First-principles data

| Compound | Space group | System | Method | Remark | Result |
|---|---|---|---|---|---|
| clean monoclinic HfO2(-111) surface | - | surface O atom (bonded to 3 Hf, and to Nb of the adsorbate; 0.4 Å below the adsorbate-free surface's top heavy atom) beside reacted NbCl5 (split into Cl4Nb (on Hf and O) and Cl (on Hf)), surface coverage 0.76 nm⁻² | r2SCAN on r2SCAN+rVV10 geometries | other products may be lower | ground-state Bader charge of O -1.27 e; Bader charge of O with the core hole (hole charge included) -0.81 e |
| hydroxylated wurtzite ZnO(0001), with 5.6 bridging OH per nm² | - | surface O atom (bonded to 2 Zn, and to Al of the adsorbate; 0.2 Å above the adsorbate-free surface's top heavy atom) beside the adsorbed product of the step O-H* + AlMe2(OiPr) → O-AlMe(OiPr)* + CH4, coverage 0.92 per nm² | r2SCAN on r2SCAN+rVV10 geometries | the slab has an unscreened polarization field; the product may have lower forms | ground-state Bader charge of O -1.45 e; Bader charge of O with the core hole (hole charge included) -0.86 e |
| clean monoclinic ZrO2(-111) surface | - | O atom (in C12H10Co2O6; bonded to C, and to Zr of the surface; O-C 1.15 Å, O-surface Zr 2.55 Å) of reacted dicobalt hexacarbonyl tert-butylacetylene (rearranged), surface coverage 0.75 nm⁻² | r2SCAN on r2SCAN+rVV10 geometries | other products may be lower; less sure, as electrons probably drifted into a level that the hole pulls down | Bader charge of O with the core hole (hole charge included) -0.74 e; adsorbate Bader electron gain in the core-hole state (overstates charge transfer) 0.13 |
| clean MgO(100) slab | - | surface O atom (bonded to 5 Mg, and to W of the adsorbate; 0.3 Å above the adsorbate-free surface's top heavy atom) beside the adsorbed product of the step WF6 → WF5* + F*, surface coverage 0.71 nm⁻² | r2SCAN on r2SCAN+rVV10 geometries | the product may have lower forms | ground-state Bader charge of O -1.52 e; Bader charge of O with the core hole (hole charge included) -0.90 e |
| sapphire (aluminium oxide) | - | complex of zirconium incorporated on the aluminum sublattice and yttrium incorporated on the aluminum sublattice, net charge +1 e | DFT-r2SCAN | - | O Bader charge averaged over 3 atoms located 1.6 Å from the center of the defect -1.54 e; O Bader charge averaged over 3 atoms located 2.8 Å from the center of the defect -1.60 e; Al Bader charge averaged over 2 atoms located 2.9 Å from the center of the defect 2.51 e; O Bader charge averaged over 3 atoms located 3.0 Å from the center of the defect -1.55 e; Al Bader charge averaged over 3 atoms located 3.0 Å from the center of the defect 2.51 e; O Bader charge averaged over 3 atoms located 4.4 Å from the center of the defect -1.67 e |
| OH-terminated anatase TiO2(001) (4.7 terminal OH nm⁻²) | - | surface O atom (bonded to Ti; accepting 2 H bonds from O; 0.2 Å below the adsorbate-free surface's top heavy atom) beside reacted 1,3-dimethylimidazol-2-ylidene (turned into C5H9N2 (with H from the slab, with no bond to the surface)), surface coverage 0.78 nm⁻² | r2SCAN on r2SCAN+rVV10 geometries | the real surface's full reconstruction is left out; other products may be lower | ground-state Bader charge of O -1.07 e; Bader charge of O with the core hole (hole charge included) -0.67 e |
| HZO | Pc, No. 7 | complex of yttrium incorporated on the hafnium sublattice and magnesium incorporated on the hafnium sublattice, ferroelectric orthorhombic phase with alternating (001) planes of Hf and Zr, q = -1 | DFT-r2SCAN | - | O Bader charge (one atom, 1.6 Å from the defect center) -0.75 e; O Bader charge (one atom, 2.0 Å from the defect center) -1.34 e; O Bader charge (one atom, 2.3 Å from the defect center) -1.35 e; O Bader charge (one atom, 2.5 Å from the defect center) -1.37 e; O Bader charge (one atom, 2.6 Å from the defect center) -1.33 e; O Bader charge (one atom, 2.7 Å from the defect center) -1.33 e |
| OH-terminated α-cristobalite SiO2(101) bearing 4.9 single Si–OH groups per square nanometer | - | surface O atom (bonded to H and Si, and to Fe of the adsorbate; level with the adsorbate-free surface's top heavy atom) beside the adsorbed product of the step O-Fe(C5H5)* + O3 → O-Fe(C5H5O3)* (earlier: FeCp2 binds at O-H and loses Cp as CpH), surface coverage 0.61 nm⁻² | r2SCAN on r2SCAN+rVV10 geometries | the product may have lower forms; less sure, as electrons probably drifted into a level that the hole pulls down | Bader charge of O with the core hole (hole charge included) -0.89 e |